TaCuSi (P63/mmc) | SevenNet-0 (machine-learned potential) | stiffness matrix element C44 73.01 GPa | ν (Hill average) 0.379 | isotropic aggregate VP 5.091 km s⁻¹ | speed of sound (shear waves, polycrystal) 2.250 km s⁻¹ | θD from elastic constants 313.8 K
HfAgCuAl (No. 216) | r²SCAN | stiffness matrix element C44 61.94 GPa | ν (Hill average) 0.376 | isotropic aggregate VP 4.430 km s⁻¹ | speed of sound (shear waves, polycrystal) 1.975 km s⁻¹ | θD from elastic constants 262.6 K
Ta2GaGe (No. 194) | PET-OMat-S (machine-learned potential) | stiffness matrix element C44 141.4 GPa | ν (Hill average) 0.264 | isotropic aggregate VP 4.641 km s⁻¹ | speed of sound (shear waves, polycrystal) 2.628 km s⁻¹ | θD from elastic constants 330.0 K
NiAgCu5 (R3m) | EAM (force field) | stiffness matrix element C44 27.44 GPa | ν (Hill average) 0.384 | isotropic aggregate VP 4.232 km s⁻¹ | speed of sound (shear waves, polycrystal) 1.834 km s⁻¹ | θD from elastic constants 264.4 K